Computed values

According to DFT-PBEsol, a (010)-oriented surface of Ag3CaSr (space group Cmcm) (13.9-Å-thick slab) has a γ_surf of 0.6 J m-2.
At the DFT (LDA) level, a (110)-oriented surface of AuCa2N (space group Cmcm) (10.3-Å-thick slab) (remark: doubtful: it includes the strain energy of another functional's geometry) shows a γ_surf of 1.2 J m-2.
At the optB88-vdW level, a (100)-oriented surface of Ir2Zr2La (space group I4/mmm) (6.8-Å-thick slab) (remark: doubtful: it includes the strain energy of another functional's geometry) shows a γ_surf of 1.8 J m-2.
At the DFT-PBEsol level, the (010) surface of GaAlTe3 (space group Cc) (12.6 Å film) shows a γ_surf of 0.4 J m-2.
At the PET-OMat-S (machine-learned potential) level, a (010)-oriented surface of LaAcS4 (space group Cm) (12.9-Å-thick slab) shows a γ_surf of 0.5 J m-2.
According to MACE-MPA-0+D3(BJ) (machine-learned potential), a (010)-oriented surface of Cd3SeTe2 (space group Cc) (20.2-Å-thick slab) has a γ_surf of 0.4 J m-2.
At the DFT-r2SCAN level, a (11-20)-oriented surface of Ni2TiHfSi2 (space group R3m) (6.0-Å-thick slab) shows a γ_surf of 2.5 J m-2.
According to r²SCAN+D3(BJ)-ATM, the (11-20) surface of YAgS2 (space group P3m1) (6.0 Å film) has a γ_surf of 0.8 J m-2.
At the DFT-PBEsol level, the (001) surface of SrGeN2 (space group P21/c) (5.2 Å film) shows a γ_surf of 1.2 J m-2.
According to PET-OMat-S (machine-learned potential), a (101)-oriented surface of Zn4PtLa5 (space group P4/mmm) (14.5-Å-thick slab) has a γ_surf of 0.7 J m-2.
According to DFT-r2SCAN, a (001)-oriented surface of GaAgCa2N (space group P21/m) (7.4-Å-thick slab) has a γ_surf of 0.6 J m-2.
According to DFT-HSE06, the (11-20) surface of Zr3O (space group P6322) (5.6 Å film) (remark: doubtful: it includes the strain energy of another functional's geometry) has a γ_surf of 2.3 J m-2.
At the WC level, the (11-20) surface of ZrTi2Pt3Si3 (space group P3m1) (8.4 Å film) (remark: doubtful: it includes the strain energy of another functional's geometry) shows a γ_surf of 2.3 J m-2.
At the DFT-PBEsol level, a (110)-oriented surface of Al3Pd7 (space group C2/m) (15.4-Å-thick slab) shows a γ_surf of 1.9 J m-2.
According to PET-OMat-S (machine-learned potential), a (11-20)-oriented surface of Ni2SrGe (space group R-3m) (8.2-Å-thick slab) has a γ_surf of 1.1 J m-2.
At the DFT (LDA) level, a (110)-oriented surface of ZnCuLaMg (space group F-43m) (12.2-Å-thick slab) (remark: doubtful: it includes the strain energy of another functional's geometry) shows a γ_surf of 1.1 J m-2.